| Compound | Space group | System | Functional | Remark | Result |
|---|---|---|---|---|---|
| lutetium tungsten fluoride LuWF6 | No. 225 | - | LDA | - | density of states within about 0.2 eV of the Fermi level 1.560 states/eV per atom |
| ordered AlP0.5Sb0.5 | No. 12 | - | PET-OMat-S (machine-learned potential) | - | formation energy -0.14 eV/atom |
| ordered Cd0.25Zn0.75Se0.75Te0.25 | No. 25 | - | PBEsol | - | volume 25.1 Å³/atom |
| vanadium manganese indium carbide VMn3In2C2 | No. 156 | - | PET-OMat-S (machine-learned potential) | - | shear modulus (Hill average) 80.35 GPa; Young's modulus (Hill average) 197.6 GPa; elastic constant C11 239.7 GPa; elastic constant C12 71.46 GPa; elastic constant C13 63.94 GPa; elastic constant C33 219.7 GPa |
| ordered Ga0.25In0.75As | No. 10 | at 6 GPa | optB88-vdW | - | density of states within about 0.2 eV of the Fermi level 0.369 states/eV per atom |
| magnesium vanadium oxide MgV2O6 | No. 38 | - | HSE06+BSE | - | binding energy of the lowest direct exciton 1.924 eV; energy of the lowest bright exciton 2.065 eV |
| intermetallic IrPt5 | No. 123 | - | r2SCAN | - | lattice constant a 2.775 Å; lattice constant c 11.77 Å; density 21.39 g/cm³; mean distance to the nearest neighbour 2.749 Å; mean distance from Ir to its 12 nearest neighbours 2.740 Å |
| magnesium tungsten oxide Mg2W3O8 | No. 186 | - | PBEsol | doubtful: the cells may differ in a second way, such as a distortion that only some of them made, so their differences needn't come from the stated change | lowest optical phonon at the zone centre (negative if imaginary) 47.65 cm⁻¹ |
| rock-salt TiN | Fm-3m | +3.6% shear strain between [001] and [110] | PBEsol+DMFT | - | largest lasting moment of a d shell in the paramagnet 0.075 μB; largest instantaneous moment of a d shell 1.428 μB; mass enhancement of the quasiparticles 1.183 |
| Hf2TaSn | Cmcm | - | rev-vdW-DF2 | - | formation energy -0.18 eV/atom |
| hafnium tin selenide HfSnSe4 | No. 10 | on the lattice of HfTiSe4 | r2SCAN+D3(BJ) | without LO-TO splitting | highest zone-center phonon 257 cm-1 |
| CdI2-type SnSe2 | - | +3% biaxial strain in the (0001) plane, other dimensions held | r2SCAN+D3(BJ) | - | mean distance to the nearest neighbour 2.748 Å; shortest distance from Se to its first shell of neighbours 2.748 Å; longest distance from Se to its first shell of neighbours 2.748 Å |